First-principles data

Crystal & Space group & Functional & Remark & Enthalpy of formation [eV atom⁻¹] & experiment \\
\hline
MgCd$_{2}$Zn$_{4}$Te$_{7}$ & R3m & DFT-r2SCAN & - & -0.62 & - \\
WTaMoNi$_{5}$ & Cm & TM & doubtful: it includes the strain energy of another functional's geometry & 0.00 & - \\
CrCu4 & P-1 & DFT-PBEsol & not the ground state & 0.20 & - \\
SrPb$_{2}$Sb$_{2}$ & R$\bar{3}$m & mBEEF & - & -0.50 & - \\
ordered Mo$_{2}$Si$_{0.5}$Ge$_{0.5}$ & Pmc2$_{1}$ & DFT (LDA) & doubtful: it includes the strain energy of another functional's geometry & -0.08 & - \\
ordered K$_{0.5}$Rb$_{0.5}$CdSbCl$_{6}$ & C2 & DFT-PBEsol & - & -1.24 & - \\
InSeS & C2/m & PET-MAD-S 1.6+D3(BJ) (machine-learned potential) & - & -0.66 & - \\
Pd5Ag2Sb & I4/mmm & DFT-PBEsol & - & -0.25 & - \\
Au2HgSiSe3Te & Cm & WC & doubtful: it includes the strain energy of another functional's geometry & -0.10 & - \\
Nb$_{2}$O$_{5}$ & Pmma & DFT-r2SCAN & - & -2.89 & Nb2O5 (phase not stated): formation enthalpy -1939 kJ/mol (298 K) \\
Ni$_{5}$MgAs & P4/mmm & DFT-PBEsol & - & -0.14 & - \\
Ga$_{5}$AlSb$_{3}$As$_{3}$ & P3m1 & DFT (LDA) & - & -0.20 & - \\
ordered K$_{0.5}$Rb$_{0.5}$CdIrCl$_{6}$ & C2 & PET-OMat-S (machine-learned potential) & - & -1.23 & - \\
HfMo6P4 & P-6m2 & DFT (LDA) & doubtful: it includes the strain energy of another functional's geometry & -0.66 & - \\
La$_{3}$Au$_{3}$Sb$_{4}$ & I$\bar{4}$3d & DFT-PBEsol & - & -0.99 & - \\
Ag3CuSn2 & Amm2 & DFT (LDA) & doubtful: it includes the strain energy of another functional's geometry & 0.06 & - \\